{"compound": "Mn₃Al₂Si", "space_group": "Cmmm, no. 65", "system": "lattice fixed to that of Mn₃Al₂Ge", "method": "PBEsol+DMFT", "largest lasting magnetic moment of any d shell in the paramagnetic regime [Bohr magnetons]": 2.148, "largest unscreened (instantaneous) d-shell local moment [Bohr magnetons]": 2.694}
{"compound": "WNi2", "space_group": "C2/m", "method": "DFT-HSE06", "lowest zone-centre optic mode frequency (negative when imaginary) [1/cm]": 131.4}